Simulation summary

ordered Ge0.125Si0.875 in P-4m2, tetragonal
functional: GFN1-xTB (tight binding)
lowest ω_opt(Γ) (< 0 if imaginary): 88.68 cm^-1